Calculated properties

Formula, Space group, System, Theory, Result
rutile tungsten(IV) oxide, "P42/mnm, tetragonal", "+1.6% equibiaxial strain in (001), other strain components zero", DFT-PBE, calculated band gap Eg 0.00 eV
orthorhombic IrRhO4, "Cmmm, orthorhombic", "+3.38% shear, axes [100] and [001]", DFT-r2SCAN, average nearest-neighbor distance ⟨dNN⟩ 1.957 Å; minimum first-shell coordination distance d_min of O 1.939 Å; largest O–ligand distance in the first coordination shell 2.009 Å